Calculated properties

Compound, Space group, System, Functional, Remark, Result
single Ca atom on freestanding pristine hexagonal bilayer SiO2, -, -, r²SCAN+rVV10, not checked against measurements, barrier to pass through the sheet from where it lands 1.60 eV
the gas-phase dissociative ionization e⁻ + HfCl3(acac) → HfCl2(acac) + Cl⁺ + 2 e⁻, -, acac: acetylacetonato, PBE0-D3(BJ)//ωB97X-D3(BJ), not checked against measurements, thermochemical threshold energy at 0 K 17.18 eV
amorphous Si3N4, -, "reaction Si-N + H2S → Si-SH + H-N of one molecule with one Si-N bond, at one 1.82 Å bond picked for a low transition state, with the attacked Si bonded to 4 N, and the leaving N to 3 Si at angles of 90° and 134° to the bond", rev-vdW-DF2 on r²SCAN+rVV10 geometries, "barely checked against measurements; a learned potential made the glass; other bonds change too; probably about 0.2 eV too low, to judge by coupled cluster on molecules; the highest of 2 saddles; the molecule is no longer intact at the start", activation barrier (from the molecule's lowest state beside the bond) 0.43 eV
"N2O adsorbed on Si(100)-(2×1) with one NH2 and one H per dimer, all NH2 on the same side of the row", -, "coverage 0.85 per nm², reacted: split into N2 (unbound) and O (on Si), 1 N-O bond opened", r²SCAN+rVV10, not checked against measurements; other products may be lower, reactive adsorption energy from the gas (negative if exothermic) -4.91 eV
bare TiN(100), -, "reaction MoOCl4 → MoOCl3* + Cl* at a full inhibitor layer of ethanol (bound by EtOH → C2H5O* + ½ H2; 6.7 per nm²), 1.78 nm² cell", rev-vdW-DF2//r²SCAN+rVV10, not checked against measurements, "transition-state energy (relative to the separated reactants) -0.50 eV; shift of the transition-state energy by the inhibitor (inhibited less uninhibited surface, each at its best site) 3.97 eV"
Al, "Fm-3m, No. 225", "decohesion at a (111) layer of interstitial carbon atoms, 1 C per 4 primitive in-plane unit cells (planar density 3.63 × 10¹⁴ cm⁻²), electrically neutral cell, fracture plane between layers initially 2.30 Å apart", RPBE on rescaled r²SCAN geometries, not checked against measurements, "change in the rigid work of separation per C atom (from the pure crystal's) 0.51 eV; peak traction (in rigid separation, estimated at r2SCAN's peak opening) 13.0 GPa; relative change in the peak traction (from the pure crystal's, estimated at r2SCAN's peak opening) 20.0 %"
AlN, P63mc, "ordered alloy with Sn on 1 of 8 Al sites, wurtzite structure, neutral Al7SnN8 cell of symmetry P3m1, in shear on (10-10) along [-12-10], other stresses relaxed", RPBE, not checked against measurements; earlier instabilities weren't tested, ideal shear strength (first peak of the true stress) 15.9 GPa; engineering shear strain at the peak stress 24.5 %; change in the ideal shear strength from the pure host's -11.4 %
tetragonal P42/nmc Hf0.5Zr0.5O2 with Ge substituting 6.25% of the cations, -, "zero stress, one Hf15Zr15Ge2O64 special quasirandom structure (SQS)", r²SCAN+rVV10, -, effective coordination number of Ge 4.0; mean bond length of Ge 1.796 Å; effective coordination number of Hf 6.4; mean bond length of Hf 2.128 Å; effective coordination number of Zr 6.5; mean bond length of Zr 2.142 Å
InAs (F-43m) with Mg replacing 3.7% of the In atoms (6.6×10²⁰ cm⁻³), -, "ordered neutral dopants, r2SCAN+rVV10 lattice parameters of the pristine host, spin-orbit coupling neglected", DFT-r2SCAN, the same calculation in HSE06 missed its lab check, rise of the absorption edge (undoped host with as many holes in rigid bands) 0.431 eV; optical effective mass (undoped host with as many holes in rigid bands) 0.478 m_e; unscreened plasma energy (undoped host with as many holes in rigid bands) 1.38 eV
In4Rb, "I4/mmm, No. 139", r2SCAN lattice parameters and atomic positions, r²SCAN + Boltzmann transport with a constant relaxation time, this method missed its lab check on Hall coefficients for a constant mean free path; a component's sign depends on the scattering that is assumed; so anisotropic that a polycrystal's value can lie far from the mean, ordinary weak-field Hall coefficient at 295 K (negative if electron-like) (field along a) -1.03 ×10⁻¹⁰ m³/C; ordinary weak-field Hall coefficient at 295 K (negative if electron-like) (field along c) 2.06 ×10⁻¹⁰ m³/C; ordinary weak-field Hall coefficient at 295 K (negative if electron-like) (averaged over directions) -0.003 ×10⁻¹⁰ m³/C
exchange reaction CuCl(g) + Al(C2H5)3(g) → Cu(C2H5)(g) + Al(C2H5)2Cl(g), -, -, r²SCAN-D4//ωB97X-D3(BJ), not checked against measurements, "transition-state enthalpy at 298 K (relative to the separated reactants, singlet path, step 2 of 2) -158.5 kJ/mol"
"dehydrated amorphous SiO2 with strained, exposed Si sites and 1.4 free OH/nm²", -, "Si atom (in C3H9Si; bonded to 3 C, and to O of the surface) of the adsorbed product of the step O-H* + SiMe3(NMe2) → O-SiMe3* + HNMe2, coverage = 0.69/nm2", HSE06 ΔSCF on r²SCAN+rVV10 geometries, "not checked against measurements; one small patch, and a learned potential made the glass; the surface is metastable, as it has a lower form; the product may have lower forms", core-level Si 2p3/2 binding-energy shift (relative to Si bonded to N and 3 C in gaseous SiMe3(NMe2)) 0.48 eV